Ga2AlP3 (space group P3m1, No. 156), P3m1 configuration, 17% heteroatomic pairs | GFN1-xTB (tight binding) | average volume per atom 22.1 Å³/atom